Simulation summary

- 3C-SiC (F-43m), gold substituting for silicon, charge q = 0, 2S = 3, n_def = 1×10²⁰ cm⁻³, T = 300 K, BTE-RTA: r2SCAN + T-matrix and Boltzmann transport (remark: this method missed its lab check; leaves out scattering by the defect's spin or reorientation) frequency below which phonons contribute 50% of κL 6.1 THz, phonon mean-free-path threshold below which 50% of heat conduction occurs 120 nm
- zinc-blende GaP, vacancy on P's site, BTE-RTA, T = 300 K, q = +1, n_def = 1e20 cm⁻³, carrier-phonon scattering not included: HSE06 (partly with r2SCAN force constants) + T-matrix and Boltzmann transport (remark: the same calculation in r2SCAN missed its lab check on dopants that give free carriers; the defect's scattering is probably a little low; a lower structure may have been missed; this charge state may not be the stable one; rough, as an atom is too loosely held to be harmonic) frequency below which phonons contribute 50% of κL 1.8 THz, phonon mean-free-path threshold below which 50% of heat conduction occurs 67 nm
- zinc-blende Ge0.5Si0.5 (F-43m), boron substituting for germanium, ordered structure, -1 charge state, defect concentration 1×10²⁰ cm⁻³, 300 K, RTA, electron-phonon scattering neglected: PBEsol (partly with r2SCAN force constants) + T-matrix and Boltzmann transport (remark: the same calculation in r2SCAN missed its lab check on dopants that give free carriers; the real, disordered material conducts heat much less well) frequency below which phonons contribute 50% of κL 1.6 THz, phonon mean-free-path threshold below which 50% of heat conduction occurs 940 nm
- cubic BAs (F-43m), carbon substituting for boron, 1 × 10²⁰ cm⁻³ neutral defects, each with 1 unpaired spin, at 300 K within the RTA: r2SCAN + T-matrix and Boltzmann transport (remark: this method missed its lab check; leaves out scattering by the defect's spin or reorientation; rough, as its electronic state depends on the k-points; sensitive to a small gap between the defect's levels) frequency below which phonons contribute 50% of κL 3.9 THz, phonon mean-free-path threshold below which 50% of heat conduction occurs 220 nm
- C (Fd-3m), substitutional rhodium impurity, BTE-RTA, T = 300 K, q = +1, n_def = 1e20 cm⁻³, carrier-phonon scattering not included: PBEsol (partly with r2SCAN force constants) + T-matrix and Boltzmann transport (remark: the same calculation in r2SCAN missed its lab check on dopants that give free carriers; from a small supercell, whose images affect the defect strongly) frequency below which phonons contribute 50% of κL 12 THz, phonon mean-free-path threshold below which 50% of heat conduction occurs 160 nm
- zinc-blende AlAs, tin substituting for arsenic, BTE-RTA, T = 300 K, q = -1, n_def = 1e20 cm⁻³, carrier-phonon scattering not included: PBEsol (partly with r2SCAN force constants) + T-matrix and Boltzmann transport (remark: the same calculation in r2SCAN missed its lab check on dopants that give free carriers; the defect's scattering is probably a little low) frequency below which phonons contribute 50% of κL 1.5 THz, phonon mean-free-path threshold below which 50% of heat conduction occurs 320 nm
- zinc-blende InP, gold substituting for indium, BTE-RTA, T = 300 K, q = -2, n_def = 1e20 cm⁻³, carrier-phonon scattering not included: r2SCAN + T-matrix and Boltzmann transport (remark: this method missed its lab check on dopants that give free carriers; the defect's scattering is probably a little low) frequency below which phonons contribute 50% of κL 1.3 THz, phonon mean-free-path threshold below which 50% of heat conduction occurs 270 nm
- β-Si3N4 (P63/m), Zn on Si's site, charge -2, no free-carrier scattering, 1e20 defects/cm³, 300 K, relaxation-time approximation: r2SCAN + T-matrix and Boltzmann transport (remark: this method missed its lab check on dopants that give free carriers; the defect's scattering is probably a little low; may not be converged in the phonon mesh; this method makes the pure crystal's conductivity far too high) frequency below which phonons contribute 50% of κL 2.6 THz, phonon mean-free-path threshold below which 50% of heat conduction occurs 560 nm
- wurtzite BeO (P6_3mc), silicon substituting for beryllium, BTE-RTA, T = 300 K, q = +2, n_def = 1e20 cm⁻³, carrier-phonon scattering not included: r2SCAN + T-matrix and Boltzmann transport (remark: this method missed its lab check on dopants that give free carriers; the defect's scattering is probably a little low) frequency below which phonons contribute 50% of κL 7.3 THz, phonon mean-free-path threshold below which 50% of heat conduction occurs 65 nm
- zinc-blende ZnSe, beryllium substituting for zinc, defect charge q = 0, n_def = 1 × 10^20 cm^-3, T = 300 K, RTA solution: HSE06 (partly with r2SCAN force constants) + T-matrix and Boltzmann transport (remark: the same calculation in r2SCAN missed its lab check; a lower structure may have been missed; this charge state may not be the stable one) frequency below which phonons contribute 50% of κL 1.3 THz, phonon mean-free-path threshold below which 50% of heat conduction occurs 110 nm
- wurtzite AlN, tungsten interstitial, defect charge q = 0, n_def = 1 × 10^20 cm^-3, T = 300 K, RTA solution: r2SCAN + T-matrix and Boltzmann transport (remark: this method missed its lab check) frequency below which phonons contribute 50% of κL 3.4 THz, phonon mean-free-path threshold below which 50% of heat conduction occurs 70 nm
- zinc-blende BP (F-43m), titanium substituting for boron, q = +1, Ti relaxed off-site, no electron–phonon scattering, defect density 1e20 cm⁻³, T = 300 K, relaxation time approximation: r2SCAN + T-matrix and Boltzmann transport (remark: this method missed its lab check on dopants that give free carriers) frequency below which phonons contribute 50% of κL 2.9 THz, phonon mean-free-path threshold below which 50% of heat conduction occurs 770 nm
- c-BN, beryllium substituting for boron, BTE-RTA, T = 300 K, q = -1, n_def = 1e20 cm⁻³, carrier-phonon scattering not included: PBEsol (partly with r2SCAN force constants) + T-matrix and Boltzmann transport (remark: the same calculation in r2SCAN missed its lab check on dopants that give free carriers; the defect's scattering is probably a little low) frequency below which phonons contribute 50% of κL 9.6 THz, phonon mean-free-path threshold below which 50% of heat conduction occurs 320 nm
- c-Si, substitutional calcium impurity, +1 charge state, 1 unpaired spin, Ca displaced from the lattice site, 1×10²⁰ defects per cm³, at 300 K, within the relaxation time approximation, without phonon-carrier scattering: r2SCAN + T-matrix and Boltzmann transport (remark: this method missed its lab check on dopants that give free carriers; leaves out scattering by the defect's spin or reorientation; rough, as its spin state depends on the k-points; rough, as an atom is too loosely held to be harmonic; its structure depends on the supercell's size) frequency below which phonons contribute 50% of κL 2.7 THz, phonon mean-free-path threshold below which 50% of heat conduction occurs 79 nm
- w-InN, hydrogen substituting for nitrogen, BTE-RTA, T = 300 K, q = +2, n_def = 1e20 cm⁻³, carrier-phonon scattering not included: r2SCAN + T-matrix and Boltzmann transport (remark: this method missed its lab check on dopants that give free carriers; the defect's scattering is probably a little low; rough, as an atom is too loosely held to be harmonic) frequency below which phonons contribute 50% of κL 2.0 THz, phonon mean-free-path threshold below which 50% of heat conduction occurs 62 nm
- ZnInGaO4 (R3m), chemically ordered configuration, BTE-RTA at 300 K: r2SCAN + Boltzmann transport (3- and 4-phonon and isotope scattering) (remark: the real, disordered material conducts heat much less well) frequency below which phonons contribute 10% of κL 0.46 THz, frequency below which phonons contribute 50% of κL 1.8 THz, frequency below which phonons contribute 90% of κL 5.0 THz